Computed values

Within DFT (r2SCAN), IrBiO₄ (No. 14) is found to have a product of resistivity and electron mean free path along the least favourable axis of 75.3 ×10⁻¹⁶ Ω m².

Within DFT (r2SCAN), Ga₂La₄Si₅ (No. 10) is found to have a product of resistivity and electron mean free path along the least favourable axis of 38.7 ×10⁻¹⁶ Ω m².

Ba2Au6GaAl (C2/m) was studied in DFT (r2SCAN), where its product of resistivity and electron mean free path along the least favourable axis equals 25.2 ×10⁻¹⁶ Ω m².

Ca3Rh2As3 (Cmcm) was studied in DFT (r2SCAN), where its product of resistivity and electron mean free path along the least favourable axis equals 38.3 ×10⁻¹⁶ Ω m².

Within DFT (r2SCAN), AuSb2As (R-3m) is found to have a product of resistivity and electron mean free path along the least favourable axis of 8.61 ×10⁻¹⁶ Ω m².

Within DFT (r2SCAN), GaRh₂Ba (No. 166) is found to have a product of resistivity and electron mean free path along the least favourable axis of 69.1 ×10⁻¹⁶ Ω m².

TiNi4P2 (P42/mnm) was studied in DFT (r2SCAN), where its product of resistivity and electron mean free path along the least favourable axis equals 16.1 ×10⁻¹⁶ Ω m² and its spin polarisation of the current equals 4 %.

Ta2Ni9Ge (P4/mmm) was studied in DFT (r2SCAN), where its product of resistivity and electron mean free path along the least favourable axis equals 54.7 ×10⁻¹⁶ Ω m² and its spin polarisation of the current equals 8 %.